## Al3Ge4Sm2 (Cmce)
r²SCAN results
ε″ (interband, 3 eV): 23
ε″ (interband, 5 eV): 8.2

## Dy4Ga12Pd (Im-3m)
r²SCAN results
ε″ (interband, 0.5 eV): 113
ε″ (interband, 0.75 eV): 72
ε″ (interband, 1 eV): 55
ε″ (interband, 1.25 eV): 47
ε″ (interband, 1.5 eV): 36
ε″ (interband, 2 eV): 28

## S4Zr5 (I4/m)
r²SCAN results
ε″ (interband, 0.5 eV): 54
ε″ (interband, 0.75 eV): 40
ε″ (interband, 1 eV): 27
ε″ (interband, 1.25 eV): 21
ε″ (interband, 1.5 eV): 22
ε″ (interband, 2 eV): 13

## LuMg3Rh4 (R-3m)
r²SCAN results
ε″ (interband, 0.5 eV): 34
ε″ (interband, 0.75 eV): 45
ε″ (interband, 1 eV): 26
ε″ (interband, 1.25 eV): 17
ε″ (interband, 1.5 eV): 15
ε″ (interband, 2 eV): 11

## Co2GeSc2 (Immm)
r²SCAN results
ε″ (interband, 0.5 eV): 29
ε″ (interband, 0.75 eV): 33
ε″ (interband, 1 eV): 27
ε″ (interband, 1.25 eV): 28
ε″ (interband, 1.5 eV): 24
ε″ (interband, 2 eV): 19

## Ag2BiTe3 (Cmcm)
r2SCAN+rVV10 results
ε″ (interband, 0.5 eV): 67
ε″ (interband, 0.75 eV): 44
ε″ (interband, 1 eV): 38
ε″ (interband, 1.25 eV): 23
ε″ (interband, 1.5 eV): 18
ε″ (interband, 2 eV): 17

## YNi5Si2 (Immm)
r²SCAN results
ε″ (interband, 0.5 eV): 70
ε″ (interband, 0.75 eV): 63
ε″ (interband, 1 eV): 42
ε″ (interband, 1.25 eV): 37
ε″ (interband, 1.5 eV): 29
ε″ (interband, 2 eV): 17

## AgNi9V2 (P4/mmm)
r²SCAN results
ε″ (interband, 3 eV): 15
ε″ (interband, 5 eV): 6.1

## InIrPtSc (I-4m2)
r²SCAN results
ε″ (interband, 0.5 eV): 20
ε″ (interband, 0.75 eV): 18
ε″ (interband, 1 eV): 17
ε″ (interband, 1.25 eV): 18
ε″ (interband, 1.5 eV): 22
ε″ (interband, 2 eV): 20

## Ca4Ag5Au2 (P2/m)
r²SCAN results
ε″ (interband, 0.5 eV): 69
ε″ (interband, 0.75 eV): 25
ε″ (interband, 1 eV): 18
ε″ (interband, 1.25 eV): 18
ε″ (interband, 1.5 eV): 19
ε″ (interband, 2 eV): 9.9

## L21 InNi2Sc
r²SCAN results
ε″ (interband, 0.5 eV): 25
ε″ (interband, 0.75 eV): 26
ε″ (interband, 1 eV): 30
ε″ (interband, 1.25 eV): 24
ε″ (interband, 1.5 eV): 14
ε″ (interband, 2 eV): 14

## Hf4InN (P2/m)
r²SCAN results
ε″ (interband, 3 eV): 13
ε″ (interband, 5 eV): 8.0

## N6Y5Zr (C2/m)
r²SCAN results
ε″ (interband, 0.5 eV): 6.8
ε″ (interband, 0.75 eV): 1.5
ε″ (interband, 1 eV): 0.63
ε″ (interband, 1.25 eV): 0.32
ε″ (interband, 1.5 eV): 0.19
ε″ (interband, 2 eV): 0.08

## Ga3Nb2Rh (P63/mmc)
r²SCAN results
ε″ (interband, 3 eV): 16
ε″ (interband, 5 eV): 14

## HfLa2Pd9 (P4/mmm)
r²SCAN results
ε″ (interband, 3 eV): 20
ε″ (interband, 5 eV): 12

## IrRuSi2Y (I-4m2)
r²SCAN results
ε″ (interband, 0.5 eV): 11
ε″ (interband, 0.75 eV): 24
ε″ (interband, 1 eV): 26
ε″ (interband, 1.25 eV): 13
ε″ (interband, 1.5 eV): 9.4
ε″ (interband, 2 eV): 15

## Sc4SnAsTe2 (P2/m)
r²SCAN results
ε″ (interband, 0.5 eV): 4.6
ε″ (interband, 0.75 eV): 6.8
ε″ (interband, 1 eV): 10
ε″ (interband, 1.25 eV): 11
ε″ (interband, 1.5 eV): 14
ε″ (interband, 2 eV): 11

## Sn (P6/mmm)
r²SCAN results
ε″ (interband, 0.5 eV): 9.2
ε″ (interband, 0.75 eV): 5.3
ε″ (interband, 1 eV): 5.9
ε″ (interband, 1.25 eV): 24
ε″ (interband, 1.5 eV): 66
ε″ (interband, 2 eV): 36

## As4La3Rh7 (C2/m)
r²SCAN results
ε″ (interband, 3 eV): 14
ε″ (interband, 5 eV): 8.7

## CaGaGe (P63/mmc)
r²SCAN results
ε″ (interband, 3 eV): 20
ε″ (interband, 5 eV): 7.2

## GaMgRh (P-62m)
r²SCAN results
ε″ (interband, 3 eV): 9.6
ε″ (interband, 5 eV): 6.5

## Pd2RhTe4 (C2/m)
r²SCAN results
ε″ (interband, 3 eV): 9.4
ε″ (interband, 5 eV): 5.9

## HfSc3Si8 (Pmm2)
r²SCAN results
ε″ (interband, 3 eV): 17
ε″ (interband, 5 eV): 12

## CaIr3Si2 (P6/mmm)
r²SCAN results
ε″ (interband, 0.5 eV): 22
ε″ (interband, 0.75 eV): 19
ε″ (interband, 1 eV): 31
ε″ (interband, 1.25 eV): 20
ε″ (interband, 1.5 eV): 13
ε″ (interband, 2 eV): 9.8